| compound | case | theory | remark | result |
|---|---|---|---|---|
| Si(100)-(2×1), with one NH2 and one H on each dimer, and every NH2 on the same side of the row | reaction NH2* + aniline → NHPh* + NH3 (surface group's replacement), 1.18 nm² cell | r²SCAN+rVV10 | its k-points omit Γ, so the gap may be too wide | E_LUMO of the reacted slab vs. vacuum (any gas-phase product removed) -3.02 eV |
| Ge(100)-(2×1), with one H on each dimer atom | etch step (*Ge)2(*GeH)GeH + H2O(g) + NH3(g) → (*Ge)2(*GeH)Ge(OH) + H2(g) + NH3(g) (H2O replacing H, with NH3 as the proton's relay), 1.28 nm² cell | HSE06-D3(BJ)//r²SCAN+rVV10 | its k-points omit Γ, so the gap may be too wide | E_LUMO − E_vac of the slab (after the step, any gaseous product desorbed) -3.40 eV |
| hydroxylated (101) face of α-cristobalite (SiO₂) bearing 4.9 Q³ silanols per nm² | etch step (*O)3Si(CH3) + H(g) → (*O)3Si(CH2•) + H2(g) (H• taking H), 1.63 nm² surface cell | HSE06-D3(BJ)//r²SCAN+rVV10 | - | E_LUMO − E_vac of the slab (after the step, any gaseous product desorbed) -2.92 eV |
| Cl-terminated Si(001)-2×1 (except at the reaction site) | reaction CH3* + H* → CH4(g) (recombinative desorption) at the two atoms of one dimer (Ge-CH3 and Ge-H), 2.36 nm² supercell | HSE06-D3(BJ)//r²SCAN+rVV10 | its k-points omit Γ, so the gap may be too wide | E_LUMO of the reacted slab vs. vacuum (any gas-phase product removed) -4.87 eV |